Computed values

Q: What does harmonic transition-state theory on rev-vdW-DF2 give for the reaction SiH3CH3* → CH3* + SiH3* on Si-terminated tetragonal MoSi2(112) precovered with 6.5 CH3 per nm² (cell cross-section 1.24 nm^2) (remark: this method missed its lab check on clean surfaces' barriers; the layer has a lower arrangement that the search missed; the barrier may be far too high, as the path may not begin at the reactant's lowest pose; the surface itself rearranges; counts from the reactant's rearranged layer; the top may be too high, as its layer is in a higher form than the reactant's; may include a further rebuilding of the surface)?
A: The log10 of the reaction probability per collision from the gas (300 °C, if the layer doesn't block it) is -27.5.

Task: estimate the BEEF-vdW on rescaled rev-vdW-DF2 geometries result for near-surface outward diffusion of atomic Cl in the Si-terminated TaSi2(10-12) slab (1.0 Cl/nm², most stable site at 2.15–4.3 Å depth → most stable site at depth ≤ 2.15 Å) (remark: not checked against measurements; metastable, as a structure with a displaced host atom lies over 1 eV lower; the saddle leads to a state with a displaced host atom; not the effective barrier, as the route passes a lower minimum that would trap the atom).
Answer: energy of the saddle point relative to the starting site (without zero-point energy) 0.00 eV